[hybrid DFT (HSE06)] one Si atom replacing C in the vicinity of the SiO₂/4H-SiC(11̄00) interface, in 4H-SiC, 2.1 Å from interface 2, site coordinated by 4 Si (remark: one site in one model; includes a wider rearrangement of the stack; its depth differs with its charge; this method missed its lab check; includes rebonding): mass-weighted atomic displacement on charge capture or emission, ΔQ (+2/0) = 25.1 amu^½ Å
[HSE06-D3(BJ)//r²SCAN+rVV10] (101)-oriented alpha-cristobalite SiO₂ with a silanol number of 4.9 OH/nm2 (all single silanols), reaction O-AlMe(OiPr)* + OH → O-Al(OiPr)(CH2)* + H2O (hydrogen abstraction by a radical; following O-H* + AlMe2(OiPr) → O-AlMe(OiPr)* + CH4; the grafted Al is bonded to one O and one OH of the surface), computational cell spanning 1.63 nm^2: calculated HOMO–LUMO gap of the thin slab before reaction (including surface states) = 6.21 eV, highest occupied orbital energy E_HOMO of the unreacted slab (vacuum level at zero) = -7.51 eV, E_LUMO of the slab vs. vacuum (before the step) = -1.30 eV, calculated band gap of the thin slab after the reaction step (surface states included, any gas-phase product removed) = 3.83 eV, vacuum-referenced highest occupied level of the reacted slab once any volatile product has desorbed = -6.50 eV, post-reaction slab LUMO (vs. vacuum, any volatile product removed) = -2.67 eV
[DFT (r2SCAN)] amorphous In-Ga oxide (In:Ga = 1:1), O atom (bonded to 2 In and 1 Ga; 3.04 Å from the defect) at an O vacancy holding one H (charge -1; as H on metal; the missing O was bonded to 1 In and 3 Ga; nearest metals In at 1.5 Å, Ga at 1.7 Å, Ga at 2.1 Å, Ga at 2.7 Å and Ga at 3.0 Å) (remark: such values missed their lab check; a learned potential made the glass; metals trap two of the electrons, and in HSE06 such forms are almost never as stable as charge +1; includes a lasting rearrangement of the glass): ¹⁷O quadrupole coupling constant (C_Q) = 6.03 MHz, electric-field-gradient (EFG) asymmetry η = 0.41
[G0W0@ωB97X-D3(BJ)//ωB97X-D3(BJ)] gaseous TeH(OMe), name: hydrido(methoxo)tellurium: binding energy of occupied level 1 counted down from the HOMO, degenerate levels counted once = 8.5 eV